formula  symmetry  system  functional  remark  surface energy [J/m²]  observed
B27 TiSi  -  (010) surface, 11.0 Å slab  LDA  doubtful: it includes the strain energy of another functional's geometry  2.35  -
LiNbO3-type LiOsO3  R3c, no. 161  (11-20) surface, 5.0 Å slab  GGA-PBEsol  -  1.37  -
tetragonal CeHfN2  P4/mmm, no. 123  (110) surface, 7.1 Å slab  MACE-MPA-0 (machine-learned potential)  -  0.87  -
PdNiGeSi  Pmn21  (100) surface, 5.0 Å film  PET-OMat-S (machine-learned potential)  -  1.13  -
cubic NiSi2  Fm-3m, no. 225  (111) surface, 6.2 Å slab  GGA-PBEsol  -  1.25  -
monoclinic BaNi2As2  C2/m, no. 12  (001) surface, 4.0 Å slab  GGA-PBE  -  0.60  -
tetragonal LiMnAsO4  I-4, no. 82  (100) surface, 12.4 Å slab  GGA-PBE  -  0.51  -
TiO2(B)  C2/m, no. 12  (110) surface, 3.6 Å slab  GGA-PBE  -  0.47  TiO2 (rutile, P42/mnm): mean surface energy 2.2 J/m² (surface enthalpy)